Simulation summary

L12 LiAl3(111) slab, 11.6 Å thick film; DFT (PBEsol); nearest-neighbor distance averaged over all atoms: 2.800 angstrom; z_max − z_min of the slab's atomic positions: 9.627 angstrom; separation of the closest pair of atoms: 2.774 angstrom
orthorhombic ScSbO4 (space group Cmmm), Sn substituting for Sc (Sn_Sc), 1-in-4 replacement; DFT-LDA (remark: doubtful: it includes the strain energy of another functional's geometry); ΔE_sub: 5.74 eV
AlVSe2S2 (space group Pm), sheet, 1 layer; DFT-LDA; largest local spin magnetic moment μ_spin: 0.382 μB
monoclinic InGa2AlAs4 (space group Cm); r2SCAN meta-GGA; theoretical density: 4.999 g/cm3; nearest-neighbor distance averaged over all atoms: 2.471 angstrom; unit-cell parameter a: 13.55 angstrom; b: 4.080 angstrom; unit-cell edge length c: 7.089 angstrom; β (conventional cell): 99.94 °
MgCuAl2, film with its surfaces parallel to the (001) planes, thickness: approx. 7 Å; DFT (PBEsol); theoretical bandgap: 0.00 eV
RhCuAl4 (space group I422), (100) surface, 9.0 Å film; DFT (PBE); density of states N(E) averaged over approximately EF ± 0.2 eV: 0.400 states/eV per atom
monoclinic Ge3Si3N8 (space group C2), neutral vacancy on the N sublattice (V_N) (site 1 of 4), 28-atom host supercell, chemical potentials taken from the elemental phases; PBEsol+D3(BJ) (remark: doubtful: it includes the strain energy of another functional's geometry); energy of formation: 3.45 eV
tetragonal chromium niobate (space group I4_1md); HSE03; magnetic moment: 0.50 μB/atom
tetragonal ZrMoTe8(100) slab (space group P422), 19.4 Å thick film; PET-OMAD-S (machine-learned potential); specific surface energy: 0.17 J/m2
rhombohedral lithium hydride (space group R-3m), Pb substituting for Li (Pb_Li), doped at 1 in 16, biaxially strained by -2.4% in the (111) plane; DFT (PBE) (remark: doubtful: it includes the strain energy of another functional's geometry); ΔE_sub: 5.10 eV
tetragonal Mg2ZnO3 (space group I4/mmm), neutral Mg-on-Zn antisite defect (Mg_Zn), +0.75% biaxial strain in the (001) plane, 30-atom supercell; AM05; theoretical widest DOS gap near the Fermi level EF: 2.724 eV; theoretical energy gap between occupied and unoccupied states: 2.724 eV
indium bismuthide, film with its surfaces parallel to the (100) planes, thickness: approx. 10 Å; DFT-LDA; electron work function: 4.18 eV
Heusler FeCo2Ge; DFT (PBEsol); volume per atom: 11.4 Å3/atom
monoclinic KO3Cl; r²SCAN+rVV10 (remark: doubtful: it includes the strain energy of another functional's geometry); formation enthalpy: -0.89 eV atom⁻¹ [experimental value: formation enthalpy = -391 kJ/mol (298 K)]
EuTe (space group Fm-3m); DFT (PBE); largest local spin magnetic moment μ_spin: 7.026 μB [experimental value: ordered moment = 6.94 μB (NaCl type, for Eu, extrapolated to 0 K)]
β-tin nitride(0001) slab, 3.4 Å thick film; DFT (PBEsol); nearest-neighbor distance averaged over all atoms: 2.016 angstrom; z_max − z_min of the slab's atomic positions: 3.012 angstrom; separation of the closest pair of atoms: 2.003 angstrom